At the ωB97X-D3(BJ) level, gaseous TiH (name: titanium monohydride) shows a d(Ti–H) of 1.775 Å. At the ωB97X-D3(BJ) level, the bimolecular gas-phase exchange TiBr4 + AlH(CH3)2 → TiHBr3 + Al(CH3)2Br shows a Ti–H internuclear separation for the new bond in the first-listed product of 1.65 Å, a first-product Mayer bond order for the newly created Ti–H bond of 0.97, a first product's Hirshfeld charge on titanium of 0.34 e, a new Al–Br bond length in the second product of 2.27 Å, a Mayer bond order of the new Al-Br bond in the second product of 1.12 and a q(Al) (Hirshfeld, second product) of 0.55 e. According to ωB97X-D3(BJ), the bimolecular gas-phase exchange TiF4 + AlH(CH3)2 → TiHF3 + Al(CH3)2F has a Ti–H internuclear separation for the new bond in the first-listed product of 1.67 Å, a first-product Mayer bond order for the newly created Ti–H bond of 0.97, a first product's Hirshfeld charge on titanium of 0.75 e, a new Al–F bond length in the second product of 1.67 Å, a Mayer bond order of the new Al-F bond in the second product of 1.06 and a q(Al) (Hirshfeld, second product) of 0.65 e.